Formula, Case, Theory, Remark, "Si-O distance at the transition state (a bond that the reaction forms, shorter of two) [Å]", "Si-O distance at the transition state (a bond that the reaction forms, longer of two) [Å]", O-O distance at the transition state (a bond that the reaction breaks) [Å], Si-Si distance at the transition state (a bond that the reaction breaks) [Å], Lower bound on the transition state's imaginary frequency [cm-1]
Si(100)-(2×1) surface with every surface dimer terminated by one H per atom, "etch step (*O)2(*SiH)SiH + H2O2(g) → (*O)2SiH(OH) + *SiH(OH) (H2O2 breaking the Si-Si dimer bond; O inserted in two of its back bonds), surface area of 1.18 nm² per cell", r2SCAN+rVV10, its electronic state is in doubt, 1.91, 3.26, 1.81, 2.42, 420